Simulation summary

the aqueous cleavage of the Si-Ge bond of SiH2F-GeH3 (a cluster model of SiGe) by water, 3 further explicit waters, in pure water, associative path; ωB97M-V/SMD//B3LYP-D4 (remark: this method missed its lab check); relative electronic energy of the pre-reactive complex (separated reactants set to zero): -26.8 kJ mol⁻¹; electronic energy of the first saddle point (Si–O bond making with 2 H transfers) relative to the separated-reactant asymptote: 18.8 kJ mol⁻¹; electronic energy of formation of the first intermediate (adduct) from the isolated reactants: 18.1 kJ mol⁻¹; relative electronic energy of TS2 (Si-Ge scission, separated reactants as zero): 33.3 kJ mol⁻¹; electronic energy of the bond-cleaved second intermediate (new substituent at the center) measured from the reactants at infinite separation: 21.0 kJ mol⁻¹; ΔE(TS3) vs. separated reactants (2 H transfers): 31.6 kJ mol⁻¹
isolated Ru adatom on Cu(100) with 25% Al in the top layer; transition-state theory on r²SCAN+rVV10 (remark: not checked against measurements; the added element's arrangement is assumed; the prefactor is assumed, and may be tenfold off); per-path rate constant for adatom exchange with a surface atom at 25 °C: 0.00023 s⁻¹; per-path rate constant for adatom exchange with a surface atom at 100 °C: 0.41 s⁻¹; per-path rate constant for adatom exchange with a surface atom at 250 °C: 2100 s⁻¹; per-path rate constant for adatom exchange with a surface atom at 400 °C: 230000 s⁻¹